DFT results

The (110) facet of Cd1 O2 Sn1 (P2_1/m, monoclinic) (8.3 Å thick) was studied in BEEF-vdW, where its calculated direct band gap equals 1.329 eV.
Within HSE, the (010) surface of ScSbTe3 (Pnma) (8.4 Å film) is found to have a calculated direct band gap of 1.383 eV.
Within GGA-PBEsol, the (010) surface of Sn2Ge3Se4Te (Cm) (6.1 Å film) is found to have a calculated direct band gap of 0.663 eV.
Within HISS+SOC, the (100) facet of Ag1 La1 Se3 Sr1 (P2_1/m, monoclinic) (15.3 Å thick) is found to have a calculated direct band gap of 2.385 eV.
Within HSE12, Ca1 Rb2 Se4 Sn2 (C2/m, monoclinic) is found to have a calculated direct band gap of 1.439 eV.
The (110) facet of F1 H4 Na5 (C2/m, monoclinic) (9.5 Å thick) was studied in HISS, where its calculated direct band gap equals 4.123 eV.
The (10-11) facet of ilmenite-type ZnGeO3 (16.5 Å thick) was studied in HSE, where its calculated direct band gap equals 3.621 eV.
Within HSE, F8 Mg1 Sr1 Zn2 (Cmmm, orthorhombic) is found to have a calculated direct band gap of 7.291 eV.